Computed values

Calculations on the 24 In atoms in amorphous InGaZnO₄ with a low mass density of 5.53 g cm⁻³ (defect-free, melt-quenched sample 2) with DFT-r2SCAN (remark: not checked against measurements; a learned potential made the glass) yield a width (standard deviation) of the distribution of initial-state 1s shifts over indium atoms of 0.19 eV, a minimum initial-state In 1s binding energy shift relative to the mean of -0.34 eV and a maximum initial-state In 1s CLS (site BE minus the atoms' mean BE) of 0.41 eV.